We ran DFT (r2SCAN) on MgHfZnGa in Pmmm and found that its lowest optical phonon at the zone centre (negative if imaginary) is 117.9 cm⁻¹.
When Rb2LiBi in Cmcm (+2% biaxial strain parallel to (001)) is calculated with hybrid DFT (HSE06), the lowest optical phonon at the zone centre (negative if imaginary) is 39.72 cm⁻¹.
When ordered Mg0.5Hg0.25Zn0.25Te in Pmm2 is calculated with r²SCAN+D3(BJ), the lowest optical phonon at the zone centre (negative if imaginary) is 24.82 cm⁻¹, the mean electronic relative permittivity is 7.033 and the long-wavelength refractive index (mean over directions) is 2.652.
When MgCaGe2P4 in I-4 is calculated with DFT-PBEsol, the lowest optical phonon at the zone centre (negative if imaginary) is 85.45 cm⁻¹.
We ran PET-OMAD-S (machine-learned potential) on ordered InP0.25As0.25Sb0.5 in R3m and found that its lowest optical phonon at the zone centre (negative if imaginary) is 27.88 cm⁻¹.
We ran DFT (r2SCAN) on KC2S2 in I4/mmm and found that its lowest optical phonon at the zone centre (negative if imaginary) is 57.19 cm⁻¹, its mean electronic relative permittivity is 3.502, its long-wavelength refractive index (mean over directions) is 1.871 and its birefringence (extraordinary less ordinary index) is -0.472.
We ran DFT (r2SCAN) on Cu2PS4 in I-42m (+2.4% equibiaxial strain in (001), other strain components zero) and found that its lowest optical phonon at the zone centre (negative if imaginary) is 79.89 cm⁻¹.
When Au2AgZn in P4/mmm (under 9 GPa) is calculated with DFT (r2SCAN), the lowest optical phonon at the zone centre (negative if imaginary) is 73.51 cm⁻¹.